Calculated properties

HSE06 gives ScAgCs2F6 (space group Fm-3m) a theoretical minimum vertical gap between the valence and conduction bands of 5.98 eV.
r2SCAN predicts that BaSi2O5 (space group P21/c) has an incompressibility of 68 GPa.
r2SCAN gives CuHf2BTe2 (space group P3m1) a G-modulus of 46 GPa and a Young's modulus of 120 GPa.
r2SCAN predicts that the (112) facet of La5Si3 (space group I4/mcm) has an electron work function of 2.54 eV.
r2SCAN gives Zn2SeS (space group R3m) an E_form of -0.90 eV/atom.
PBEsol gives Rb2MoO4 (space group Pnma) a mass per unit volume of 3.84 g/cm³ and an energy relative to the most stable decomposition products of 7 meV per atom. In experiments on it, the density is 3.831 g/cm³ (II, orthorhombic, Pmcn setting, X-ray powder diffraction).
an optimally tuned hybrid (PBE-based) gives tetragonal beta-Bi2O3 a tuned short-range exact-exchange admixture of 18.9 % and a Wannier function spread (tuning orbital) of 1.23 Å².
r2SCAN+U+rVV10 predicts that NiN2O6 (space group P-1) (remark: the magnetic order is undecided) has a maximum magnetic moment on an individual atom of 1.72 μ_B, a saturation magnetic polarisation J_s of 0.12 T and a min(E_non-FM) − E_FM of -3 meV per magnetic atom.
r2SCAN gives Mo3Se4 (space group R-3) a G-modulus of 20 GPa and a Young's modulus of 50 GPa.
r2SCAN+rVV10 predicts that Na2AgMoCl6 (space group P-31c) has a magnetic moment of 0.00 μ_B/atom.
HSEsol predicts that CaSiAs2 (space group I-42d) has a magnetic moment of 0.00 μ_B/atom.
r2SCAN+rVV10 predicts that K4Bi2Si2O13C2 (space group R-3m) (remark: or more) has a maximum eigenvalue of the hole effective-mass tensor of 50 m0.
r2SCAN+rVV10 gives LaNa3O3 (space group R-3) a G-modulus of 35 GPa and a Young's modulus of 89 GPa.
r2SCAN gives the (10-11) facet of Mg7Lu2 (space group R3m) a surface energy of 0.74 J/m^2.
r2SCAN gives AlZnRh2 (space group Fm-3m) a magnetic moment of 0.00 μ_B/atom.
PBEsol predicts that Zn3As2O6 (space group Pbam) has an E_form of -1.40 eV/atom.
HSE06+D3 gives Al6Cd4Te13 (space group I-43m) a theoretical minimum vertical gap between the valence and conduction bands of 1.40 eV, a theoretical fundamental gap including spin–orbit effects of 1.36 eV, a mass per unit volume of 4.55 g/cm³ and an energy relative to the most stable decomposition products of 219 meV per atom.
r2SCAN gives PrPbO (space group P4/nmm) an atomic volume of 23.6 A^3/atom.
r2SCAN gives WTi3C4 (space group P6_3/mmc) an atomic volume of 10.1 A^3/atom.
r2SCAN+rVV10 gives 1T-NbTe2 (space group P-3m1) (remark: the magnetic order is undecided) a maximum magnetic moment on an individual atom of 0.21 μ_B, a saturation magnetic polarisation J_s of 0.00 T, an abs((N_↑ − N_↓)/(N_↑ + N_↓)) at E_F of 0.00 % and a min(E_non-FM) − E_FM of -2 meV per magnetic atom.
r2SCAN gives Os2FeMn (space group Cmcm) an E_form of -0.01 eV/atom.
r2SCAN gives GaO2H2F (space group Cc) an atomic volume of 8.4 A^3/atom.
r2SCAN predicts that the (100) facet of FeSi-type RuSi has a surface energy of 2.27 J/m^2.
r2SCAN+rVV10 predicts that SnCa4As4 (space group P-42_1c) has a mass per unit volume of 3.89 g/cm³, an energy relative to the most stable decomposition products of 66 meV per atom and a cohesive energy (E_coh) of 3.82 eV/atom.
PBEsol predicts that CdSnSe2 (space group Pnma) has an incompressibility of 35 GPa.
r2SCAN predicts that the (210) facet of In7AgY8O24 (space group P-1) (remark: may be polar) has a surface energy of 1.25 J/m^2.
r2SCAN gives AlCd2LiSiP4 (space group C2) a mass per unit volume of 3.75 g/cm³, an energy relative to the most stable decomposition products of 52 meV per atom and a cohesive energy (E_coh) of 3.27 eV/atom.
r2SCAN predicts that the (001) facet of BiPt2Sm5 (space group I4/mcm) (alternative termination) has a surface energy of 0.73 J/m^2.
r2SCAN+rVV10 gives Ca4SiTe2 (space group I-42d) an incompressibility of 41 GPa.
r2SCAN+rVV10 predicts that NbPt5Si2 (space group P4/mcc) has an atomic volume of 14.9 A^3/atom.
HSE06 predicts that Cd5SeS4 (space group I4/m) has a theoretical minimum vertical gap between the valence and conduction bands of 1.30 eV and a theoretical fundamental gap including spin–orbit effects of 0.97 eV.
r2SCAN+rVV10 gives AgTa3V2O13 (space group R-3c) (remark: with most of the surface rearranged) a Wulff-shape surface energy Σγ_hkl A_hkl/ΣA_hkl of 0.85 J/m^2, a proportion of the equilibrium particle surface occupied by the dominant facet type of 46 %, a flatness of the equilibrium crystal habit of 1.98, an elongation of the crystal's equilibrium form of 1 and a formation energy of a 5-nanometer particle of -2.555 eV/atom.